clean Si0.25Ge0.75(001)-2×1, band of the umbrella of SiH3 bonded to Si (one mode per cell) at the reacting site after the step SiH4(g) → SiH3* + H* (at the two atoms of one dimer (bare Si and bare Si)), 2.5 nm² cell
functional: GGA-PBEsol
remark: not checked against measurements; the product may have lower forms
infrared intensity I⊥ (per cell, field perpendicular to the surface plane): 110 km/mol

Si (001) (2×1 phase, H-capped elsewhere), band of the C-H stretch of CH bonded to C and Si (2 modes per cell) at the reacting site after the step C2H2(g) → C2H2* (at the two atoms of one dimer (bare Si and bare Si)), 2.4 nm² cell
functional: rev-vdW-DF2
remark: not checked against measurements; the product may have lower forms
infrared intensity I⊥ (per cell, field perpendicular to the surface plane): 17 km/mol

α-cristobalite SiO2(101) surface with 4.9 single silanol groups per nm², band of the O-H stretch of weakly hydrogen-bonded OH bonded to Si (the higher in wavenumber of 2 such; 4 modes per cell) at the reacting site after the step O-H* + MoOCl4 → O-MoOCl3* + HCl, 1.6 nm² cell
functional: GGA-PBEsol
remark: not checked against measurements; the product may have lower forms; rough, from few k-points
in-plane IR intensity per cell (x + y): 1200 km/mol

fluorinated wurtzite ZnO(10-10), with 11.9 F per nm², band of the antisymmetric Zn-F stretch of F bonded to two Zn (mixed with the skeletal bend at Zn bonded to two F and two O; skeletal bend at Zn bonded to four F and O; the higher in wavenumber of 2 such; 8 modes per cell), 1.3 nm² cell
functional: GGA-PBEsol
remark: not checked against measurements; rough, from few k-points
in-plane IR intensity per cell (x + y): 1800 km/mol